Computed values

HSE06 hybrid DFT run on trigonal Y2SSeH2(11-20) surface (space group P-3m1), 7.5 Å thick layer finished: calculated band gap = 2.9 eV
HSE03 run on La4PdNi (space group P4/mcc), (101) surface, 4.7 Å film finished: calculated band gap = 0.0 eV